{"compound": "tetragonal zirconium oxide", "system": "Ir_{Zr} center", "method": "DFT-r2SCAN", "remark": "the spin is unsure", "number of unpaired electrons in the +7 charge state": 2, "number of unpaired electrons in the +5 charge state": 2, "number of unpaired electrons in the +2 charge state": 3, "number of unpaired electrons in the 0 charge state": 1, "number of unpaired electrons in the -1 charge state": 0.0, "number of unpaired electrons in the -3 charge state": 0.0}